When the point defect Mg_Cu in α-copper indium diselenide is calculated with r²SCAN with HSE06 band edges (remark: further charges may be stable), the (1+/0) thermodynamic transition level above the valence band edge is 0.75 eV and the (1+/0) thermodynamic transition level below the conduction band edge is 0.01 eV.
When the point defect Te_i in monoclinic Ba1 O9 Te4 (C2/c) is calculated with hybrid DFT (HSE06) (remark: further charges may be stable), the (2-/4-) thermodynamic transition level above the valence band edge is 3.60 eV and the (2-/4-) thermodynamic transition level below the conduction band edge is 0.70 eV.
When the (110) face of cubic Ag1 Cr4 Ga1 S8 (F-43m) (terminated by S (out of CrS) over Cr (out of CrS), S, AgGaCr2S4, S and CrS, from the bulk band edges) is calculated with hybrid DFT (HSE06), the E_vac − E_CBM is 4.4 eV.
We ran r²SCAN with HSE06 band edges on the point defect K_Ba in rhombohedral Al1 B3 Ba3 O9 (R-3) (remark: further charges may be stable) and found that its 0–0 transition energy for electron capture starting from charge state 0 is 4.99 eV, its reorganisation energy λ for electron capture by a centre of charge 0 is 1.16 eV, its mean phonon energy ħω for electron capture at q = 0 is 85 meV, its Huang–Rhys factor S (lower bound, electron capture, q = 0) is 13.7, its classical activation energy for non-radiative electron capture by a centre of charge 0 is 3.15 eV and its peak emission energy E_em for electron capture at charge 0 (if radiative) is 3.83 eV.
We ran DFT (r2SCAN) on a neutral Ga vacancy in MnGa4 (Im-3m) (Ga-rich) and found that its unrelaxed formation energy E_f is 2.11 eV and its change in net magnetic moment is 0.0 μ_B.
We ran hybrid DFT (HSE06) on the Y_Zr-Y_Hf associate in monoclinic HZO (Pc) (ordered alloy) and found that its E_bind for Fermi level in the middle of the gap (positive means attraction) is -0.12 eV, its E_bind for Fermi level at the conduction band minimum (positive means attraction) is -0.12 eV and its E_bind for neutral pair from neutral constituents (positive means attraction) is 0.53 eV.
When the (10-10) face of hexagonal silicon carbide (P63mc) (terminated by SiC (out of Si5C5) over Si4C4 (out of Si5C5) and Si6C6, from the bulk band edges) is calculated with DFT (r2SCAN), the ionization potential (IP) is 5.9 eV. In the lab, SiC (phase not stated) shows an ionisation energy of 6.5 eV (approximate value).
When the (10-10) face of hexagonal Cu1 Ir1 Mg3 Pd1 Y3 (P-6) (terminated by a half layer of Mg over MgCu) is calculated with DFT (r2SCAN), the work function φ is 3.3 eV.